Computed values

r2SCAN+rVV10 with HSE06 band edges run on Pm-3m BaZrO3(100) with an Im-3 IrP3(100) overlayer finished: valence band offset (IrP3 relative to BaZrO3) = 3.61 eV, conduction band offset (IrP3 relative to BaZrO3) = -0.373 eV
r2SCAN+rVV10 with HSE06 band edges run on I-42m Cu2CdGeTe4(110) with a F-43m BN(110) overlayer finished: valence band offset (BN relative to Cu2CdGeTe4) = -2.51 eV, conduction band offset (BN relative to Cu2CdGeTe4) = 2.76 eV
r2SCAN+rVV10 with HSE06 band edges run on I-42m Cu2CdSnTe4(001) with a F-43m GaSb(110) overlayer, coincidence cell 2 finished: valence band offset (GaSb relative to Cu2CdSnTe4) = -0.172 eV, conduction band offset (GaSb relative to Cu2CdSnTe4) = -0.0699 eV
r2SCAN+rVV10 with HSE06 band edges run on R-3m Ba3Nb2O8(0001) with a P6_3/mmc MoSe2(0001) overlayer finished: valence band offset (MoSe2 relative to Ba3Nb2O8) = 0.349 eV, conduction band offset (MoSe2 relative to Ba3Nb2O8) = -4.44 eV
r2SCAN+rVV10 with HSE06 band edges run on F-43m GaAs(110) with a P-3m1 CaI2(0001) overlayer finished: valence band offset (CaI2 relative to GaAs) = -1.85 eV, conduction band offset (CaI2 relative to GaAs) = 1.12 eV
r2SCAN+rVV10 with HSE06 band edges run on P4/nbm BaAl2Te4(100) with a P2_12_12_1 As2O5(101) overlayer finished: valence band offset (As2O5 relative to BaAl2Te4) = -1.89 eV, conduction band offset (As2O5 relative to BaAl2Te4) = -0.116 eV
r2SCAN+rVV10 with HSE06 band edges run on Pn-3m SiC2N4(100) with a P2/c YTaO4(11-1) overlayer finished: valence band offset (YTaO4 relative to SiC2N4) = -1.10 eV, conduction band offset (YTaO4 relative to SiC2N4) = -1.03 eV
r2SCAN+rVV10 with HSE06 band edges run on P6_3/mmc MoS2(0001) with an I4/mmm Sr3Ti2O7(001) overlayer finished: valence band offset (Sr3Ti2O7 relative to MoS2) = 0.385 eV, conduction band offset (Sr3Ti2O7 relative to MoS2) = 2.39 eV
r2SCAN+rVV10 with HSE06 band edges run on I-42d CuInS2(103) on Cm AlGa3N4(010) [wurtzite (11-20)] finished: valence band offset (CuInS2 relative to AlGa3N4) = 1.29 eV, conduction band offset (CuInS2 relative to AlGa3N4) = -1.25 eV
r2SCAN+rVV10 with HSE06 band edges run on Pnma MoO3(100) with a P-3m1 MgCl2(0001) overlayer finished: valence band offset (MgCl2 relative to MoO3) = 0.601 eV, conduction band offset (MgCl2 relative to MoO3) = 4.40 eV
r2SCAN+rVV10 with HSE06 band edges run on Pm-3m ScF3(100) on F-43m GaAs(100), fit 2 finished: valence band offset (ScF3 relative to GaAs) = -5.41 eV, conduction band offset (ScF3 relative to GaAs) = 2.07 eV
r2SCAN+rVV10 with HSE06 band edges run on P-62m CaAgAs(10-10) with a P-3m1 BaMg2Sb2(0001) overlayer finished: valence band offset (BaMg2Sb2 relative to CaAgAs) = -1.09 eV
r2SCAN+rVV10 with HSE06 band edges run on Fd-3m Si(100) with a P-4m2 AlGaAs2(100) [zincblende (110)] overlayer finished: valence band offset (AlGaAs2 relative to Si) = -0.180 eV
r2SCAN+rVV10 with HSE06 band edges run on Pnma LaCrO3(100) on Fd-3m Si(110), fit 2 finished: valence band offset (LaCrO3 relative to Si) = -2.35 eV, conduction band offset (LaCrO3 relative to Si) = 0.944 eV
r2SCAN+rVV10 with HSE06 band edges run on I-42d MgGeP2(100) on F-43m AlP(100), fit 2 finished: valence band offset (MgGeP2 relative to AlP) = 0.260 eV, conduction band offset (MgGeP2 relative to AlP) = 0.0800 eV
r2SCAN+rVV10 with HSE06 band edges run on F-43m SiGe(110) on Fm-3m CaF2(110), fit 2 finished: valence band offset (SiGe relative to CaF2) = 5.97 eV, conduction band offset (SiGe relative to CaF2) = -2.51 eV